Simulation summary

LaRhPdGe2 in P4/nmm was studied in r²SCAN, where its interband contribution to ε_2 at 3 eV equals 9.5 and its interband contribution to ε_2 at 5 eV equals 7.8. Within r²SCAN, Ni6GaAl in P4/mmm is found to have an interband contribution to ε_2 at 0.5 eV of 32, an interband contribution to ε_2 at 0.75 eV of 52, an interband contribution to ε_2 at 1 eV of 62, an interband contribution to ε_2 at 1.25 eV of 52, an interband contribution to ε_2 at 1.5 eV of 43 and an interband contribution to ε_2 at 2 eV of 24. Sr2Au4In3Ga in P-4m2 was studied in r²SCAN, where its interband contribution to ε_2 at 3 eV equals 4.7 and its interband contribution to ε_2 at 5 eV equals 5.1. Y3Pd8Ag in R3m was studied in r²SCAN, where its interband contribution to ε_2 at 3 eV equals 11 and its interband contribution to ε_2 at 5 eV equals 6.9. Within r²SCAN, ScCu in Pnma is found to have an interband contribution to ε_2 at 0.5 eV of 68, an interband contribution to ε_2 at 0.75 eV of 53, an interband contribution to ε_2 at 1 eV of 37, an interband contribution to ε_2 at 1.25 eV of 30, an interband contribution to ε_2 at 1.5 eV of 20 and an interband contribution to ε_2 at 2 eV of 12. WRu6Al5 in Cmmm was studied in r²SCAN, where its interband contribution to ε_2 at 0.5 eV equals 41, its interband contribution to ε_2 at 0.75 eV equals 21, its interband contribution to ε_2 at 1 eV equals 14, its interband contribution to ε_2 at 1.25 eV equals 10, its interband contribution to ε_2 at 1.5 eV equals 9.2 and its interband contribution to ε_2 at 2 eV equals 12. Within r²SCAN, Sr2Ca3Rh2 in C2/m is found to have an interband contribution to ε_2 at 0.5 eV of 43, an interband contribution to ε_2 at 0.75 eV of 28, an interband contribution to ε_2 at 1 eV of 23, an interband contribution to ε_2 at 1.25 eV of 19, an interband contribution to ε_2 at 1.5 eV of 17 and an interband contribution to ε_2 at 2 eV of 14. In2Ga2Sn in P4/mbm was studied in r²SCAN, where its interband contribution to ε_2 at 0.5 eV equals 202, its interband contribution to ε_2 at 0.75 eV equals 161, its interband contribution to ε_2 at 1 eV equals 85, its interband contribution to ε_2 at 1.25 eV equals 58, its interband contribution to ε_2 at 1.5 eV equals 38 and its interband contribution to ε_2 at 2 eV equals 21. V2GaC in P6_3/mmc was studied in r²SCAN, where its interband contribution to ε_2 at 3 eV equals 18 and its interband contribution to ε_2 at 5 eV equals 14. Within r²SCAN, Tl3RhO6 in R-3 is found to have an interband contribution to ε_2 at 0.5 eV of 7.8, an interband contribution to ε_2 at 0.75 eV of 4.5, an interband contribution to ε_2 at 1 eV of 3.4, an interband contribution to ε_2 at 1.25 eV of 3.3, an interband contribution to ε_2 at 1.5 eV of 3.8 and an interband contribution to ε_2 at 2 eV of 6.9. 1T-molybdenum(IV) sulfide was studied in r2SCAN+rVV10, where its interband contribution to ε_2 at 0.5 eV equals 28, its interband contribution to ε_2 at 0.75 eV equals 39, its interband contribution to ε_2 at 1 eV equals 36, its interband contribution to ε_2 at 1.25 eV equals 19, its interband contribution to ε_2 at 1.5 eV equals 12 and its interband contribution to ε_2 at 2 eV equals 6.8. IrPtGe in F-43m was studied in r²SCAN, where its interband contribution to ε_2 at 3 eV equals 7.7 and its interband contribution to ε_2 at 5 eV equals 8.9. FeNi in Fd-3m was studied in r²SCAN, where its interband contribution to ε_2 at 0.5 eV equals 74, its interband contribution to ε_2 at 0.75 eV equals 30, its interband contribution to ε_2 at 1 eV equals 15, its interband contribution to ε_2 at 1.25 eV equals 14, its interband contribution to ε_2 at 1.5 eV equals 17 and its interband contribution to ε_2 at 2 eV equals 24. Zr3SnO in Cmcm was studied in r²SCAN, where its interband contribution to ε_2 at 0.5 eV equals 63, its interband contribution to ε_2 at 0.75 eV equals 39, its interband contribution to ε_2 at 1 eV equals 31, its interband contribution to ε_2 at 1.25 eV equals 26, its interband contribution to ε_2 at 1.5 eV equals 22 and its interband contribution to ε_2 at 2 eV equals 19. Within r²SCAN, La3Cu2Au in P-3m1 is found to have an interband contribution to ε_2 at 0.5 eV of 42, an interband contribution to ε_2 at 0.75 eV of 29, an interband contribution to ε_2 at 1 eV of 22, an interband contribution to ε_2 at 1.25 eV of 18, an interband contribution to ε_2 at 1.5 eV of 13 and an interband contribution to ε_2 at 2 eV of 15. Within r²SCAN, BaRh3Ge6 in Cmcm is found to have an interband contribution to ε_2 at 0.5 eV of 38, an interband contribution to ε_2 at 0.75 eV of 21, an interband contribution to ε_2 at 1 eV of 28, an interband contribution to ε_2 at 1.25 eV of 22, an interband contribution to ε_2 at 1.5 eV of 20 and an interband contribution to ε_2 at 2 eV of 15.